Simulation summary

Calculations on the Ag$_{Ru}$ defect (next to 7 Al and 1 Mo) in MoRu$_6$Al$_5$ (space group Immm) (1 in 12) with DFT-r2SCAN yield a N(E) within ~0.4 eV of E$_F$ of 0.322 states/eV per atom.